DFT results

- Hf4Zr2CN5 (Cm): vdW-DF-C09 (remark: doubtful: it includes the strain energy of another functional's geometry) energy of mixing ΔE_mix (reference states: Hf₂ZrN₃ and Hf₂ZrC₃, both in space group C2/m) -26.98 meV per atom